Simulation summary

Calculations on RbTl2ReF8 (space group P2/m) with r2SCAN meta-GGA yield a conduction-band effective mass at 2° from the normal to the (001) plane of 19 m₀.
Calculations on MnGa2F6 (space group C2/c) with r2SCAN+U shifted to the HSE06 gap yield a long-wavelength index of refraction of 1.53, an ε∞ of 2.35, a refractive index at a wavelength of 589 nm of 1.55, a long-wavelength birefringence of 0.036, a 589 nm birefringence of 0.042 and a νd of 42.
Calculations on RbCeMnSe3 (space group Cmcm) with r2SCAN+rVV10 yield a C11 of 62.8 GPa, a C12 of 15.8 GPa, a C13 of 11.8 GPa, a C22 of 29.2 GPa, a C23 of 10.0 GPa and a C33 of 70.8 GPa.
Calculations on YInTeS (space group R3m) with r2SCAN+rVV10 yield a volume of 29.7 Å³/atom.
With r2SCAN meta-GGA, we obtain for KNF6 (space group R-3m) a density-of-states mass of conduction electrons of 1.5 m₀, a NC (300 K) of 4.6e+19 cm⁻³, an E_CB2 − E_CB1 of 3.75 eV, a hole effective mass mh* of 6.6 m₀, a DOS effective mass m*_DOS (holes) of 16 m₀ and a NV (300 K) of 1.6e+21 cm⁻³.
With r2SCAN meta-GGA, we obtain for CaThSi2O7 (space group C2) an energy separation between the two highest valence bands of 0.04 eV.
Calculations on Y3RhPt2Zn2In (space group Amm2) with r2SCAN meta-GGA yield an Y 4d projected DOS at the Fermi level (states/eV per Y atom) of 0.99, a Rh 4d projected DOS at the Fermi level (states/eV per Rh atom) of 0.57, a Pt 5d projected DOS at the Fermi level (states/eV per Pt atom) of 0.19, a Zn 3d projected DOS at the Fermi level (states/eV per Zn atom) of 0.010, an In 5s projected DOS at the Fermi level (states/eV per In atom) of 0.047 and an In 5p projected DOS at the Fermi level (states/eV per In atom) of 0.92.
With r2SCAN+U, we obtain for CuMgMn4O8 (space group P1) an absolute value of eQV_zz/h at the magnesium nucleus of 3.17 MHz and a frequency of the uppermost Mg NQR line of 0.907 MHz.
With r2SCAN+rVV10, we obtain for La6Si2AsTe3 (space group C2/m) a n(La 5d) per atom summed over filled states of 2.0, a n(La 4f) per atom summed over filled states of 0.2, a lanthanum 4f band centre (filled states only, Fermi level at zero) of -1.83 eV, a n(Si 3p) per atom summed over filled states of 3.1, a silicon 3p band centre (filled states only, Fermi level at zero) of -1.19 eV and a n(As 4s) per atom summed over filled states of 1.5.
Calculations on CaPb2PuO6 (space group P21/c) with r2SCAN shifted to the HSE06 gap yield a calculated offset of the absorption onset above the band gap of 0.17 eV, a photon energy at which the direct absorption coefficient reaches 10 μm⁻¹ of 3.64 eV, a direct contribution to the absorption coefficient at 589 nm of 0.00 per μm and a η_max of an ideal 0.5 μm thick solar cell (direct transitions only) of 8.4 %.
Calculations on Ca2Pt4ZnGa3 (space group P-4m2) with r2SCAN meta-GGA yield a bulk modulus B of 118 GPa.
Calculations on Hf4C3S (space group P6_3/mmc) with r2SCAN meta-GGA yield a n(Hf 5d) per atom summed over filled states of 2.9, a n(C 2p) per atom summed over filled states of 3.4, a carbon 2p band centre (filled states only, Fermi level at zero) of -3.85 eV, a n(S 3p) per atom summed over filled states of 4.6 and a sulfur 3p band centre (filled states only, Fermi level at zero) of -5.75 eV.
With r2SCAN+rVV10, we obtain for HfTe6Cl6 (space group Pbcm) a mh* along c of 0.88 m₀, a m*h,a of 4.6 m₀ and a mh* along b of 21 m₀.
With r2SCAN+rVV10, we obtain for C18H20N4NiO6 (space group P-1) a density-of-states mass of conduction electrons of 7.4 m₀, a NC (300 K) of 5.1e+20 cm⁻³, an E(next same-spin CB) − E(lowest CB) of 0.01 eV, a separation between the spin-up and spin-down conduction band minima of 0.05 eV, a hole effective mass mh* of 3.2 m₀ and a DOS effective mass m*_DOS (holes) of 4.8 m₀.
Calculations on Pt4Cu15Au (space group P4/mmm) with r2SCAN meta-GGA yield a volume of 12.6 Å³/atom.
With r2SCAN+rVV10, we obtain for Cs2BeCrS4 (space group Fddd) a formation energy relative to the convex hull of 17 meV atom⁻¹, a cohesive energy (E_coh) of 3.91 eV per atom and a ρ_calc of 3.35 g/cm3.
With r2SCAN meta-GGA, we obtain for Sc3SnN (space group Pm-3m) a mean atoms-in-molecules (AIM) charge on Sc of 1.46 e, a mean atoms-in-molecules (AIM) charge on Sn of -2.29 e and a mean atoms-in-molecules (AIM) charge on N of -2.08 e.
Calculations on CsCuSnF6 (space group P312) with r2SCAN meta-GGA yield a conduction-band effective mass of 0.71 m₀.
Calculations on LiCo2Ge (space group Fm-3m) with r2SCAN meta-GGA (remark: metallic, and in good metals electrons carry most of the heat) yield a Wiedemann–Franz estimate of κe at T = 300 K of 170 W/mK, a Pugh's ratio B/G of 1.24, a longitudinal sound velocity of 5.96 km/s, a transverse wave speed cT of 3.72 km/s, an average sound velocity of 4.09 km/s, a Debye temperature θD of 552 K and an amorphous limit of the lattice thermal conductivity of 1.5 W/mK.
Calculations on TaFeCo (space group Imma) with r2SCAN meta-GGA yield a width of the photon-energy range with hyperbolic dispersion of 0.00 eV and an interband ε2 averaged over 800–2500 nm of 53.
Calculations on Ta4VRu3 (space group Pmmm) with r2SCAN meta-GGA yield an interband part of Im ε(ω) at a photon energy of 0.5 eV of 60, an interband part of Im ε(ω) at a photon energy of 0.75 eV of 47, an interband part of Im ε(ω) at a photon energy of 1 eV of 41, an interband part of Im ε(ω) at a photon energy of 1.25 eV of 40, an interband part of Im ε(ω) at a photon energy of 1.5 eV of 36 and an interband part of Im ε(ω) at a photon energy of 2 eV of 31.
Calculations on C10H8ClMnN3O2 (space group P-1) with HSE06 hybrid DFT yield a calculated bandgap energy of 3.45 eV.
With r2SCAN meta-GGA, we obtain for V4WAl (space group Cmmm) a G of 80.2 GPa, a Young's modulus (Y) of 209 GPa, a Poisson's ratio of 0.30, a ρ_calc of 8.16 g/cm3, a bulk modulus −V(∂P/∂V) of 177 GPa and a universal anisotropic index of 0.20.
Calculations on C3H9ClOPdS (space group P2_1/c) with r2SCAN+rVV10 yield a density-of-states mass of conduction electrons of 9.3 m₀, a NC (300 K) of 7.2e+20 cm⁻³, an E_CB2 − E_CB1 of 0.00 eV, a hole effective mass mh* of 8.6 m₀, a DOS effective mass m*_DOS (holes) of 8.1 m₀ and a NV (300 K) of 5.8e+20 cm⁻³.
With r2SCAN meta-GGA, we obtain for potassium silver carbonate (space group Pcca) a conduction-band effective mass of 2.50 m₀.
Calculations on Ni2PdSe6 (space group C2/m) with r2SCAN+rVV10 yield a volume of 18.7 Å³/atom.
With r2SCAN+rVV10, we obtain for C13H11FeNO (space group P-1) a Vzz at the O nucleus of -17.6 ×10²¹ V/m², an asymmetry parameter of the electric field gradient at O of 0.18, an absolute value of eQV_zz/h at the oxygen nucleus of 10.9 MHz and a frequency of the uppermost O NQR line of 3.24 MHz.
With r2SCAN+rVV10, we obtain for Rb2KPaCl8 (space group P2/m) a n(Rb 4p) per atom summed over filled states of 6.0, a DOS-weighted average of E − E_VBM over occupied Rb 4p states of -9.68 eV, a n(K 3p) per atom summed over filled states of 6.0, a DOS-weighted average of E − E_VBM over occupied K 3p states of -12.37 eV, a n(Pa 6d) per atom summed over filled states of 2.5 and a n(Pa 5f) per atom summed over filled states of 1.6.
With r2SCAN+U, we obtain for NiGaBO4 (space group Cmcm) a conduction-band effective mass of 0.41 m₀.
With r2SCAN meta-GGA, we obtain for CrFe5 (space group Cmmm) an interband part of Im ε(ω) at a photon energy of 3 eV of 18 and an interband part of Im ε(ω) at a photon energy of 5 eV of 6.6.
Calculations on Cu5Zn5Ga2 (space group R-3m) with r2SCAN meta-GGA yield a volume of 13.7 Å³/atom.
With HSE06 hybrid DFT, we obtain for NaPb2BiSe4 (space group P2/m) a calculated bandgap energy of 0.46 eV.